Calculated properties

BaLuCuSe3 [Cmcm] by hybrid DFT (HSE06) -> calculated Eg (direct) 2.07 eV